{"compound": "α-cristobalite SiO2(101) with 4.9 single silanols per nm²", "system": "band of the O-C stretch of CH3 bonded to O (the 3rd highest in wavenumber of 3 such; one mode per cell) at the reacting site before the step O-Hf(OMe)3* + H2O → O-Hf(OH)(OMe)2* + MeOH (earlier: Hf(OMe)4 monomer binds at O-H and loses OMe as MeOH), 1.6 nm² cell", "method": "r²SCAN+rVV10", "remark": "not checked against measurements", "infrared intensity (per cell, field normal to the surface) [km/mol]": 1.9}